compound  system  method  remark  result
amorphous gallium-zinc oxide (1:5 Ga:Zn)  O atom (bonded to 2 Ga and 1 Zn at 1.84 to 2.08 Å), pristine structure from quench run 4  r²SCAN with semicore states  such values missed their lab check; a learned potential made the glass  C_Q(¹⁷O) -3.54 MHz
amorphous mixed oxide of indium, gallium and zinc in the atomic proportions 3:2:1  O atom (bonded to 1 In and 2 Zn; 2.82 Å from the defect) at interstitial H (charge +1; as a hydroxyl; nearest metals Ga at 2.4 Å, Zn at 2.5 Å, Ga at 2.8 Å, Zn at 2.9 Å and Ga at 3.1 Å)  LAK on r²SCAN geometries  such values missed their lab check; a learned potential made the glass  C_Q(¹⁷O) -4.06 MHz
amorphous mixed oxide of indium, gallium and zinc in the atomic proportions 4:2:3  O atom (bonded to 2 In, 1 Ga and 1 Zn; 3.55 Å from the defect) at an O vacancy with one H 2.2 Å away (charge -1; as H on metal; the missing O was bonded to 2 In and 2 Ga; the metals nearest to the vacant site are In at 1.5 Å, Zn at 1.7 Å, In at 2.3 Å, Ga at 2.8 Å and Ga at 3.7 Å)  LAK on r²SCAN geometries  such values missed their lab check; a learned potential made the glass; metals trap two of the electrons, and in HSE06 such forms are almost never as stable as charge +1  C_Q(¹⁷O) 2.09 MHz
amorphous indium-gallium oxide (1:2 In:Ga)  O atom (bonded to 1 In and 2 Ga; 3.99 Å from the defect) at interstitial H (charge -1; as a hydroxyl; nearest metals Ga at 2.5 Å, In at 2.7 Å, Ga at 3.1 Å, In at 3.2 Å and Ga at 3.2 Å)  r2SCAN  such values missed their lab check; a learned potential made the glass; the structure isn't a minimum in HSE06; metals trap two of the electrons, and in HSE06 such forms are almost never as stable as charge +1; includes a lasting rearrangement of the glass  C_Q(¹⁷O) 5.85 MHz; asymmetry ηQ of the quadrupole coupling tensor 0.20
amorphous indium-zinc oxide (5:1 In:Zn)  O atom (bonded to 4 In at 2.14 to 2.39 Å), pristine structure from quench run 6  r²SCAN with semicore states  such values missed their lab check; a learned potential made the glass  C_Q(¹⁷O) 2.12 MHz
amorphous gallium-zinc oxide (5:1 Ga:Zn)  O atom (bonded to 3 Ga; 2.64 Å from the defect) (the higher in coupling of 2 such) at an O vacancy with one H 4.0 Å away (charge +1; as H on metal; the missing O was bonded to 3 Ga; the metals nearest to the vacant site are Ga at 1.7 Å, Ga at 2.1 Å, Ga at 2.4 Å, Ga at 3.0 Å and Ga at 3.4 Å)  HSE06 on r²SCAN geometries  such values missed their lab check; a learned potential made the glass; includes a lasting rearrangement of the glass  C_Q(¹⁷O) 5.30 MHz
amorphous gallium-zinc oxide (1:1 Ga:Zn)  O atom (neighbours Ga at 1.87 Å (which has 4 O), Ga at 1.90 Å (3 O), Zn at 2.05 Å (4 O); 2.06 Å from the defect) at an O vacancy (charge 0; the missing O was bonded to 2 Ga and 1 Zn; nearest metals Ga at 1.4 Å, Zn at 1.9 Å, Ga at 2.0 Å, Ga at 3.3 Å and Ga at 3.4 Å)  r2SCAN  such values missed their lab check; a learned potential made the glass  C_Q(¹⁷O) 6.00 MHz; asymmetry ηQ of the quadrupole coupling tensor 0.34
amorphous indium-gallium oxide (3:1 In:Ga)  O atom (bonded to 3 In; 3.33 Å from the defect) at an O vacancy holding one H (charge +1; as H on metal; the missing O was bonded to 3 In and 1 Ga; nearest metals Ga at 2.0 Å, In at 2.1 Å, In at 2.2 Å, In at 2.4 Å and In at 3.6 Å)  r2SCAN  such values missed their lab check; a learned potential made the glass  C_Q(¹⁷O) 5.60 MHz; asymmetry ηQ of the quadrupole coupling tensor 0.36